Simulation summary

Formula & Symmetry & Method & Result \\
\hline
Fe2 Ge2 La1 & #139 & r2SCAN & occupation n_5d per La atom 2.3; La 5d-band center vs. E$_{F}$ (occupied states) -2.60 eV; occupation n_4f per La atom 0.2; La 4f-band center vs. E$_{F}$ (occupied states) -1.77 eV; occupation n_3d per Fe atom 6.7; Fe 3d-band center vs. E$_{F}$ (occupied states) -2.71 eV \\
Pd7 Sb2 Sc1 & #139 & r2SCAN & occupation n_5p per Sb atom 3.3; Sb 5p-band center vs. E$_{F}$ (occupied states) -4.18 eV \\
O7 Ra1 U2 & #141 & r2SCAN & occupation n_6d per U atom 1.7; VBM-referenced center of mass of the occupied U 6d partial DOS -3.23 eV; occupation n_5f per U atom 2.6; VBM-referenced center of mass of the occupied U 5f partial DOS -1.67 eV; occupation n_2p per O atom 4.5; VBM-referenced center of mass of the occupied O 2p partial DOS -2.17 eV \\
Au3 Bi1 Sn2 & #11 & r2SCAN & occupation n_5d per Au atom 9.6; Au 5d-band center vs. E$_{F}$ (occupied states) -4.86 eV; occupation n_5s per Sn atom 1.7; Sn 5s-band center vs. E$_{F}$ (occupied states) -7.06 eV; occupation n_5p per Sn atom 2.6; Sn 5p-band center vs. E$_{F}$ (occupied states) -3.44 eV \\
K6Na2MnW6O24·12H2O & R-3m & r2SCAN+U & occupation n_3p per K atom 6.0; VBM-referenced center of mass of the occupied K 3p partial DOS -11.09 eV; occupation n_3d per Mn atom 4.8; VBM-referenced center of mass of the occupied Mn 3d partial DOS -3.36 eV; occupation n_5d per W atom 3.0; VBM-referenced center of mass of the occupied W 5d partial DOS -3.96 eV \\
Au2 In2 La1 & #129 & r2SCAN & occupation n_5s per In atom 1.2; In 5s-band center vs. E$_{F}$ (occupied states) -5.81 eV; occupation n_5p per In atom 2.3; In 5p-band center vs. E$_{F}$ (occupied states) -2.81 eV \\
As1 Cd1 Cs1 S3 & #14 & r2SCAN+rVV10 & occupation n_4p per As atom 2.9; occupation n_3p per S atom 4.8; VBM-referenced center of mass of the occupied S 3p partial DOS -1.80 eV \\
La2 Mg5 Sc1 & #139 & r2SCAN & occupation n_5d per La atom 2.8; La 5d-band center vs. E$_{F}$ (occupied states) -1.09 eV; occupation n_4f per La atom 0.1; La 4f-band center vs. E$_{F}$ (occupied states) -0.62 eV; occupation n_3d per Sc atom 2.2; Sc 3d-band center vs. E$_{F}$ (occupied states) -0.93 eV \\
Hg1 I6 In2 Rb2 & #2 & r2SCAN+rVV10 & occupation n_4p per Rb atom 6.0; VBM-referenced center of mass of the occupied Rb 4p partial DOS -10.42 eV; occupation n_5d per Hg atom 9.9; VBM-referenced center of mass of the occupied Hg 5d partial DOS -6.08 eV; occupation n_5s per In atom 1.4; VBM-referenced center of mass of the occupied In 5s partial DOS -4.38 eV \\
La1 Mg6 Si2 & #123 & r2SCAN & occupation n_5d per La atom 2.5; La 5d-band center vs. E$_{F}$ (occupied states) -2.24 eV; occupation n_4f per La atom 0.2; La 4f-band center vs. E$_{F}$ (occupied states) -1.50 eV; occupation n_3p per Si atom 3.6; Si 3p-band center vs. E$_{F}$ (occupied states) -2.84 eV \\
CH$_{6}$F$_{6}$N$_{3}$P & #166 & r2SCAN+rVV10 & occupation n_2p per C atom 1.8; VBM-referenced center of mass of the occupied C 2p partial DOS -5.99 eV; occupation n_1s per H atom 0.5; VBM-referenced center of mass of the occupied H 1s partial DOS -7.31 eV; occupation n_3p per P atom 0.8; VBM-referenced center of mass of the occupied P 3p partial DOS -7.67 eV \\
Ba10 Bi9 O30 Y1 & #2 & r2SCAN & occupation n_6p per Bi atom 1.2; VBM-referenced center of mass of the occupied Bi 6p partial DOS -4.78 eV; occupation n_2p per O atom 5.1; VBM-referenced center of mass of the occupied O 2p partial DOS -2.82 eV \\